First-principles data

At the DFT (r2SCAN) level, the (010) face of K2PbO2 (potassium plumbite) (space group P-1, No. 2) (terminated by Pb over K, from the bulk band edges) shows an electron affinity of 1.42 eV.